Computed values

| Compound | Case | Method | Remark | Energy of the equally strained parent crystal relative to the unstrained bulk monoclinic (P21/c) phase [meV per cation] |
|---|---|---|---|---|
| a free-standing (100) film of 8 cation layers cut from tetragonal (P42/nmc) Hf0.5Zr0.5O2 | indexed on a 3.6 × 3.6 × 5.2 Å cell, Hf and Zr in alternate planes, at +3% biaxial strain, bare | HSE06 on r2SCAN+rVV10 geometries | not checked against measurements | 156.9 |